Simulation summary

We ran r2SCAN meta-GGA on trigonal Ca$_2$H$_3$Br (No. 164) and found that its highest infrared-active longitudinal optical mode frequency is 1149 cm⁻¹.

We ran r2SCAN meta-GGA on tetragonal Ca$_3$Ta$_2$O$_8$ (No. 88) and found that its highest infrared-active longitudinal optical mode frequency is 832 cm⁻¹.

We ran r2SCAN meta-GGA on clinopyroxene MgGeO$_3$ and found that its highest infrared-active longitudinal optical mode frequency is 900 cm⁻¹.

When Y2O2Te (I4/mmm) is calculated with r2SCAN meta-GGA, the highest infrared-active longitudinal optical mode frequency is 566 cm⁻¹.